First-principles data

TlSrLaWO6 (space group F-43m), on the lattice of KSrLaWO6 by HSE06@PBE => computed band gap 3.5 eV
tausonite (strontium titanium trioxide), at 20 gigapascals by HSE06 => computed band gap 3.6 eV [measured: SrTiO3 (cubic perovskite, Pm-3m) at ambient pressure: band gap = 3.2 eV]
ScAlN2 (space group #123), biaxial ε∥ = -1.5%, (100) plane by PBE (remark: without LO-TO splitting) => highest phonon wavenumber at q = 0 (without LO–TO splitting) 649 1/cm
rock-salt stannous telluride, +2.4% axial strain along [110] at fixed cross-section by r2SCAN => strain energy 4.565 meV per atom, uniaxial stress (tension positive) 1.853 GPa
Fe3CoS2Se2 (space group Pm), -3% uniaxial strain along [100] by PET-OMat-S (machine-learned potential) => strain energy 7.343 meV per atom, uniaxial stress (tension positive) -6.159 GPa
9R elemental lithium by PBEsol (remark: doubtful) => Poisson's ratio from the Hill-averaged bulk and shear moduli 0.350, aggregate shear-wave velocity VS 2.825 km s⁻¹, ΘD (elastic) 348.0 K [measured: Li (bcc, Im-3m): Poisson's ratio = 0.36 (298 K); Li (phase not stated): transverse speed of sound = 2820 m/s, or 2.82 km/s (83 K), Debye temperature = 344 K (mostly from low-temperature calorimetry)]
VW2Ge3Si3 (space group Cm) by PBEsol => cell volume per atom 14 A^3/atom
SrSnSe2 (space group #74) by PBE => E_f -1.2 eV atom⁻¹